Crystal & System & Method & Remark & Result \\
\hline
dilute alloy of Si in Ru & - & DFT-r2SCAN & - & d(SFE)/dc -31.349 mJ/m² per at.%; pure-metal stacking-fault energy 702.062 mJ/m²; volume increase per atom of solute in solid solution -1.008 Å^3 \\
Al_Si substitutional impurity at the TiN(001)∥Si(001) interface & 1.35×10¹⁴ atoms/cm² & DFT-r2SCAN & an idealized interface; this method failed its lab check & energy with respect to the main interfacial site when replacing Si in the silicon interior 1.72 eV; energy change on moving the dopant from the main interface site to the Si lattice site in the seventh atomic layer on the Si side 1.66 eV; substitutional impurity energy in the third atomic plane of silicon, referenced to the principal interface site 1.09 eV; site energy when replacing a host atom in the second silicon atomic layer, with the main interface site taken as zero 0.89 eV; E(Si site, 1st atomic layer of Si) − E(main interface site) 0.00 eV \\
ZrSiSe(001)/rhombohedral Ga2O3(01-12) interface & - & r2SCAN+rVV10 & - & minimum atom–atom distance between film and substrate 2.60 Å; dipole potential step across the interface -0.51 eV \\
In(001)/MgF2(100) interface & - & r2SCAN+rVV10 & this method failed a lab check: work of separation & W_sep 0.23 J/m² \\